First-principles data

Q: What does DFT (PBEsol) give for MgZnSSe (Pmm2) (at 0.5 GPa)?
A: The calculated smallest direct gap is 1.988 eV.

Q: What does HSE06 hybrid DFT give for AlBN2 (Pm, No. 6) ((100) biaxial strain, ε∥ = +3.6%, ε⊥ = 0)?
A: The calculated smallest direct gap is 4.470 eV.

Q: What does r2SCAN+D3(BJ) give for LiBeAs (P63mc, No. 186)?
A: The calculated smallest direct gap is 2.179 eV.

Q: What does MGGAC give for RbBaP (F-43m, No. 216)?
A: The calculated smallest direct gap is 1.603 eV.

Task: estimate the B1WC result for Hg3Zn3Se4Te2 (Cm, No. 8) (at a pressure of 1.5 GPa).
Answer: calculated smallest direct gap 0.746 eV

When Ga2O3 (R-3c) is measured, the smallest direct gap is 5.3 eV (α (corundum)).
Q: What does TM give for alpha-Ga2O3 (R-3c)?
A: The calculated smallest direct gap is 2.953 eV.

Task: estimate the HSE06 hybrid DFT result for BeCdPo2 (Pmn21).
Answer: calculated smallest direct gap 0.852 eV

Task: estimate the r2SCAN+rVV10 result for Cd2PbS2Te (I-4m2, No. 119) (in the Cd2HgS2Te lattice).
Answer: calculated smallest direct gap 1.155 eV

Task: estimate the r2SCAN+rVV10 result for CsBeAs (P63/mmc, No. 194).
Answer: calculated smallest direct gap 1.033 eV

Q: What does HSE06+D3(BJ) give for 3R-MoSSe (at a pressure of 4 GPa)?
A: The calculated smallest direct gap is 2.329 eV.

Q: What does SCAN+rVV10 give for Ga2Al5P4Sb3 (R3m, No. 160) (remark: doubtful: the gap is so narrow that the bands may be crossed or inverted)?
A: The calculated smallest direct gap is 0.022 eV.

Task: estimate the HSE06 hybrid DFT result for Al3GaP2As2 (Amm2) (+1.6% uniaxial strain along [100], other dimensions held).
Answer: calculated smallest direct gap 2.066 eV

Task: estimate the evGW0@r2SCAN result for CsYIn2Br6 (R3, No. 146).
Answer: calculated smallest direct gap 5.526 eV

Q: What does MN12-SX give for SrMg2N2 (P-3m1, No. 164) ([1-100] axis strained uniaxially by -0.75%)?
A: The calculated smallest direct gap is 3.088 eV.

Task: estimate the HSE06 hybrid DFT result for Hf2PbSiO8 (Cmm2, No. 35).
Answer: calculated smallest direct gap 3.121 eV

Q: What does DD-RSH-CAM give for Mg2ZnO3 (Immm, No. 71) (sheared by +3.6% between the [010] and [100] axes)?
A: The calculated smallest direct gap is 6.722 eV.

Q: What does GW (G0W0@r2SCAN) give for MgTiF6 (Fm-3m, No. 225)?
A: The calculated smallest direct gap is 8.998 eV.

Task: estimate the DFT (PBEsol) result for BiInO3 (R3c).
Answer: calculated smallest direct gap 3.206 eV

Task: estimate the r2SCAN meta-GGA result for Na3Br2Cl (Cmcm, No. 63).
Answer: calculated smallest direct gap 5.123 eV

Task: estimate the HSE06 hybrid DFT result for Sc2Te3 (C2/c, No. 15).
Answer: calculated smallest direct gap 0.998 eV

Task: estimate the rev-vdW-DF2 result for SrY2F8 (C2/m) (-1% uniaxial strain along [001]).
Answer: calculated smallest direct gap 7.107 eV

Q: What does DD-RSH-CAM give for KAlPH (P63mc, No. 186)?
A: The calculated smallest direct gap is 4.225 eV.

Q: What does TPSSh give for Li2ThGeSe4 (P2/m, No. 10)?
A: The calculated smallest direct gap is 1.894 eV.

Q: What does RS-DDH give for ordered Ga0.25Al0.75P0.5Sb0.5 (P-4m2, No. 115)?
A: The calculated smallest direct gap is 1.392 eV.

Task: estimate the HSE06+D3(BJ) result for ZnN6 (P21/c, No. 14) ((001) biaxial strain, ε∥ = +2%, ε⊥ = 0).
Answer: calculated smallest direct gap 5.320 eV

Task: estimate the HLE17 result for ordered Mg0.5Cd0.5O (R3m, No. 160) (+1.2% (0001) biaxial strain).
Answer: calculated smallest direct gap 1.913 eV

Task: estimate the DFT-LDA result for CaCd2ZnSe4 (R3m) (at 4 GPa).
Answer: calculated smallest direct gap 0.748 eV

Task: estimate the DFT (PBEsol) result for wolframite-type InVO4 (at a pressure of 3 GPa).
Answer: calculated smallest direct gap 1.689 eV

Q: What does r2SCANh give for GaAl2NP2 (P3m1, No. 156) (-1% (0001) biaxial strain)?
A: The calculated smallest direct gap is 0.953 eV.

Q: What does r2SCAN+D3(BJ) give for ZrSHCl (R3m, No. 160) ([1-100] axis strained uniaxially by -2.4%)?
A: The calculated smallest direct gap is 2.453 eV.

Task: estimate the HISS result for GaB2P3 (P3m1, No. 156).
Answer: calculated smallest direct gap 2.526 eV, hole mass (harmonic mean over directions) 0.279 m_e, shear modulus (Hill average) 116.3 GPa, Young's modulus (Hill average) 273.0 GPa, elastic constant C11 291.5 GPa and elastic constant C12 52.82 GPa

Task: estimate the DFT-LDA result for ordered Ca2NCl0.5I0.5 (R-3m, No. 166) (+2.4% (11-20) biaxial strain).
Answer: calculated smallest direct gap 2.224 eV